Simulation summary

Pd₄Se₃S₅ (space group P3m1); rVV10; calculated bandgap energy: 0.00 eV
ZnTe (space group R3m); DSH; calculated smallest valence-to-conduction band gap at the same k-point: 2.682 eV; vs observed: ZnTe (F-43m): band gap = 2.26 eV (298 K)